DFT results

At the r2SCAN+U level, CuCoB₂O₅ in #15 shows a crystallographic density Dx of 4.12 g/cc and a decomposition energy ΔEd (compound minus competing phases) of 41 meV atom⁻¹.
At the r2SCAN meta-GGA level, hafnium titanium manganese carbide (HfTiMnC) in #123 shows a maximum local magnetic moment of 2.70 Bohr magnetons, a μ0M of 0.00 T, an abs(P(EF)) of 0.00 % and an E(lowest non-FM order) − E(FM) of -91.5 meV per magnetic atom.
At the r2SCAN+rVV10 level, CuAsF₅ in #4 shows a calculated minimum direct band gap of 1.77 eV.
At the r2SCAN meta-GGA level, the (103) surface of magnesium zinc selenide (MgZnSe₂) in #122 shows a surface energy σ of 0.59 J/m².
According to r2SCAN+rVV10, Sc₂SnSiSe₆ in #193 has a ΔEf of -1.10 eV atom⁻¹.
At the r2SCAN+U level, CuFeRh4O8 in F-43m shows a V/N of 11.1 Å3/atom.
At the r2SCAN meta-GGA level, indium boride (InB) in #2 shows a V/N of 18.1 Å3/atom.
According to r2SCAN+rVV10, manganese rhodium sulfide (Mn₇Rh₈S) in #221 has a maximum local magnetic moment of 3.90 Bohr magnetons, a μ0M of 1.68 T, an abs(P(EF)) of 58 % and an E(lowest non-FM order) − E(FM) of 22 meV per magnetic atom.